Calculated properties

Compound, Symmetry, Theory, Theoretical widest DOS gap near the Fermi level EF [eV], Theoretical HOMO-LUMO energy gap ΔEHL [eV], experiment
trigonal SiC (carborundum), P3m1, PBE, 1.736, 1.736, SiC (3C): band gap 2.3 eV (indirect; same value listed for 0 K and room temperature)